{"formula": "TaZrTiS6", "sg": "P3m1", "xc": "DFT-LDA", "remark": "doubtful: it includes the strain energy of another functional's geometry", "formation energy [eV per atom]": -1.39}